Calculated properties

Task: estimate the Eliashberg theory (on r2SCAN's linear response, with PBEsol's spin-orbit correction) result for Sr2Au3As (Fmmm, No. 69).
Answer: λ⟨ω²⟩ (r2SCAN, with any SOC correction) 73 meV² and logarithmically averaged phonon energy ħω_log 9.7 meV

Task: estimate the DFT (r2SCAN) result for Mg4Ag5In (P4/mmm, No. 123).
Answer: λ⟨ω²⟩ (r2SCAN, with any SOC correction) 70 meV² and logarithmic average phonon frequency ω_log in r2SCAN, including any spin-orbit correction 9.3 meV

Task: estimate the Eliashberg theory (on r2SCAN's linear response, with PBEsol's spin-orbit correction) result for Ta3B4 (Immm, No. 71).
Answer: λ⟨ω²⟩ (r2SCAN, with any SOC correction) 811 meV² and logarithmically averaged phonon energy ħω_log 29.9 meV

Q: What does DFT (r2SCAN) give for rock-salt ScP (Fm-3m)?
A: The λ⟨ω²⟩ (r2SCAN, with any SOC correction) is 131 meV² and the logarithmic average phonon frequency ω_log in r2SCAN, including any spin-orbit correction is 31.8 meV.

Q: What does Eliashberg theory (on r2SCAN's linear response, with PBEsol's spin-orbit correction) give for Y4Mg3Ir2 (P2/m, No. 10)?
A: The λ⟨ω²⟩ (r2SCAN, with any SOC correction) is 91 meV² and the logarithmic average phonon frequency ω_log in r2SCAN, including any spin-orbit correction is 10.9 meV.

Task: estimate the DFT (r2SCAN) result for Zr3NiC (Cmcm, No. 63).
Answer: λ⟨ω²⟩ (r2SCAN, with any SOC correction) 237 meV² and logarithmically averaged phonon energy ħω_log 20.2 meV

Task: estimate the DFT (r2SCAN) result for LaNi2Al3 (Cmcm, No. 63).
Answer: λ⟨ω²⟩ (r2SCAN, with any SOC correction) 125 meV², logarithmic average phonon frequency ω_log in r2SCAN, including any spin-orbit correction 17.7 meV and superconducting thermodynamic critical field B_c at T = 0 K 0 mT

Q: What does Eliashberg theory (on r2SCAN's linear response, with PBEsol's spin-orbit correction) give for LuZrGe4 (Amm2)?
A: The λ⟨ω²⟩ (r2SCAN, with any SOC correction) is 126 meV² and the logarithmic average phonon frequency ω_log in r2SCAN, including any spin-orbit correction is 16.7 meV.

Q: What does Eliashberg theory (on r2SCAN's linear response, with PBEsol's spin-orbit correction) give for PbY5Te4 (I4/m, No. 87)?
A: The λ⟨ω²⟩ (r2SCAN, with any SOC correction) is 72 meV² and the logarithmic average phonon frequency ω_log in r2SCAN, including any spin-orbit correction is 11.0 meV.

Q: What does DFT (r2SCAN) give for TiGa2 (I41/amd, No. 141)?
A: The λ⟨ω²⟩ (r2SCAN, with any SOC correction) is 126 meV² and the logarithmically averaged phonon energy ħω_log is 21.1 meV.

Q: What does Eliashberg theory (on r2SCAN's linear response, with PBEsol's spin-orbit correction) give for Zr6PtBi2 (P-62m, No. 189)?
A: The λ⟨ω²⟩ (r2SCAN, with any SOC correction) is 95 meV² and the logarithmic average phonon frequency ω_log in r2SCAN, including any spin-orbit correction is 12.9 meV.

Q: What does DFT (r2SCAN) give for Ti3Ga2Al3 (Pmmm)?
A: The λ⟨ω²⟩ (r2SCAN, with any SOC correction) is 179 meV² and the logarithmically averaged phonon energy ħω_log is 25.1 meV.

Task: estimate the DFT (r2SCAN) result for Sc3CuGe3 (C2/m).
Answer: λ⟨ω²⟩ (r2SCAN, with any SOC correction) 120 meV² and logarithmically averaged phonon energy ħω_log 18.5 meV

Q: What does DFT (r2SCAN) give for Ti3GeN (Cmcm, No. 63)?
A: The λ⟨ω²⟩ (r2SCAN, with any SOC correction) is 365 meV² and the logarithmically averaged phonon energy ħω_log is 27.6 meV.